{"compound": "aqueous reaction with reactants S(O)₂(OH)(OOH) and SiH(OH)₂(SiH₃) and products H₂SO₄ and Si(OH)₃(SiH₃)", "system": "purely implicit solvation in pure water, undissociated molecules at 1 M", "method": "DLPNO-CCSD(T)/CBS//B3LYP-D4 plus ωB97M-V/SMD solvation", "remark": "checked against only a few measurements", "reaction free energy at 25 °C [kJ mol⁻¹]": -479.7}
{"compound": "fluorine substituting for oxygen in amorphous indium gallium oxide with In:Ga = 1:5", "system": "site average", "method": "r2SCAN + transition-state theory", "remark": "a learned potential made the glass; not checked against measurements; a lower hop is often missed; one hop doesn't show how mobile it is", "log₁₀ of the minimum-barrier F site-to-site hop rate (per s), charge +1, at 100 °C": -5.0, "log₁₀ of the minimum-barrier F site-to-site hop rate (per s), charge +1, at 250 °C": 0.1, "log₁₀ of the minimum-barrier F site-to-site hop rate (per s), charge +1, at 400 °C": 3.0}
{"compound": "Al(CH3)3 adsorbed on Al/Sc-terminated Al3Sc(111) precovered with 4.3 N(CH3)2 per nm²", "system": "1.16 nm² cell", "method": "r2SCAN+rVV10//rev-vdW-DF2", "remark": "the same calculation in rev-vdW-DF2 missed its lab check on clean surfaces; the surface itself rearranges; it binds differently on the clean surface", "ΔE_ads relative to the clean surface (positive = weaker adsorption) [eV]": 0.23}
{"compound": "luzonite Ga₀.₇₅Al₀.₂₅As", "space_group": "P4̄3m", "system": "Mo(Ga), ordered phase of the alloy", "method": "DD-RSH-CAM", "nearest-neighbor Mo-As distance (charge state +1) [Å]": 2.46, "Mo off-site displacement, q = +1 [Å]": 0.02, "nearest-neighbor Mo-As distance (charge state 0) [Å]": 2.49, "Mo off-site displacement, q = 0 [Å]": 0.15, "nearest-neighbor Mo-As distance (charge state -1) [Å]": 2.53, "Mo off-site displacement, q = -1 [Å]": 0.08}
{"compound": "gas-phase abstraction pathway from SiCl(CH₃)₃ + O to SiCl(CH₂)(CH₃)₂ + OH", "method": "transition-state theory with Eckart tunneling on CCSD(T)//ωB97X-D3(BJ)", "remark": "this method's rates of abstraction were about tenfold off measurements", "base-10 logarithm of the limiting high-pressure rate constant k∞ in cm³ molecule⁻¹ s⁻¹ at 100 °C": -16.0, "base-10 logarithm of the limiting high-pressure rate constant k∞ in cm³ molecule⁻¹ s⁻¹ at 200 °C": -15.2, "base-10 logarithm of the limiting high-pressure rate constant k∞ in cm³ molecule⁻¹ s⁻¹ at 300 °C": -14.6, "base-10 logarithm of the limiting high-pressure rate constant k∞ in cm³ molecule⁻¹ s⁻¹ at 400 °C": -14.2}
{"compound": "alpha-Al₂O₃", "system": "Ga(Al)–La(Al) center, charge +2, spin 1, about C1 symmetry, nucleus: O with 3 Al at 1.86 to 1.95 Å, 1 O at 2.11 Å and 1 La at 2.23 Å, 5.31 Å from the atom with the most spin", "method": "PBEsol on HSE06 geometries", "a_iso(¹⁷O) [MHz]": -23.0, "¹⁷O anisotropic hfi parameter (A∥ − a)/2 [MHz]": -24.0, "¹⁷O CQ [MHz]": -3.62, "Voronoi atomic spin population ρ [electrons]": 0.294}
{"compound": "Ar at the coincidence interface of Mo(110) with Al-terminated α-Al2O3(0001)", "system": "one solute atom per 0.77 nm², matched at 11:4 surface cells, rotated by 7.1°, Al2O3 strained by 2.4% and -3.9%", "method": "RPBE", "remark": "the same calculation in r2SCAN missed its lab check; an idealized interface, with no sites tried inside the Al2O3; the cell's two interfaces act on each other across the thin layer; a lower, rearranged form isn't counted", "Δ(2γ_int) per solute atom in the Rice-Wang model, solute on the Mo fracture surface (negative = embrittling) [eV]": -4.85}
{"compound": "polar orthorhombic (Pca21) ZrO2 with Ho on 18.8% of the cation sites and compensating vacancies on 4.69% of the O sites", "system": "stress-free, one quasi-random Zr26Ho6O61 cell, single domain, axis 1 the long one and 3 along the polarization as counted from fluorite", "method": "r²SCAN", "remark": "not checked against measurements; the polar phase is strongly distorted; a more distorted form of the stress-free polar phase is lower", "C11 [GPa]": 299, "C22 [GPa]": 372, "C33 [GPa]": 375, "C23 [GPa]": 127, "C13 [GPa]": 96, "C12 [GPa]": 120}
{"compound": "non-crystalline SiC hydrogenated to 42 at.% H (cell formula Si₄₀C₄₄H₆₀)", "system": "reaction Si-H + H2S → Si-SH + H2 of one molecule with one Si-H bond, cleavage of one 1.49 Å bond chosen for a low-lying transition state, between an attacked Si bonded to 1 H and 3 C and a leaving H bonded to 1 Si", "method": "rev-vdW-DF2 on r2SCAN+rVV10 geometries", "remark": "the same calculation in r2SCAN+rVV10 missed its lab check on reaction energies; the glass is a bond-switching model", "reaction energy (relative to the gas-phase molecule and pristine glass, by-product in the gas phase, negative if exothermic) [eV]": -0.40}
{"compound": "zinc-blende GaAs", "system": "Zr(Ga), uncharged, spin moment 1 μB per defect, 1e20 defects per cm³", "method": "r2SCAN + T-matrix and Boltzmann transport", "remark": "this method missed its lab check; leaves out scattering by the defect's spin or reorientation", "average phonon-defect relaxation rate 1/τ at 0.5 THz, force-constant change only [ns⁻¹]": 90, "average phonon-defect relaxation rate 1/τ at 1 THz, force-constant change only [ns⁻¹]": 57, "average phonon-defect relaxation rate 1/τ at 1.5 THz, force-constant change only [ns⁻¹]": 54, "average phonon-defect relaxation rate 1/τ at 2 THz, force-constant change only [ns⁻¹]": 100, "average phonon-defect relaxation rate 1/τ at 3 THz, force-constant change only [ns⁻¹]": 52, "average phonon-defect relaxation rate 1/τ at 4 THz, force-constant change only [ns⁻¹]": 4.8}
{"compound": "gas-phase abstraction pathway from Ga(C₂H₅)₃ + F to Ga(CH₃CH)(C₂H₅)₂ + HF", "method": "transition-state theory with Eckart tunneling on r2SCAN-D4//ωB97X-D3(BJ)", "remark": "in ωB97M-V at 300 °C it's limited by collisions, so only an upper bound; overstated, as the saddle lies below the reactants; the pair may be trapped as a complex", "base-10 logarithm of the limiting high-pressure rate constant k∞ in cm³ molecule⁻¹ s⁻¹ at 100 °C": -9.3, "base-10 logarithm of the limiting high-pressure rate constant k∞ in cm³ molecule⁻¹ s⁻¹ at 200 °C": -9.2, "base-10 logarithm of the limiting high-pressure rate constant k∞ in cm³ molecule⁻¹ s⁻¹ at 300 °C": -9.2, "base-10 logarithm of the limiting high-pressure rate constant k∞ in cm³ molecule⁻¹ s⁻¹ at 400 °C": -9.1}
{"compound": "lone strontium adatom on suspended monolayer graphene with a subnanometre one-ring pore (six C atoms removed) whose 6 edge atoms are each capped by one fluorine atom", "system": "at the relaxed adatom position", "method": "r2SCAN+rVV10", "Bader charge on the Sr atom [e]": 1.74, "distance of closest approach between Sr and F atoms [Å]": 2.25}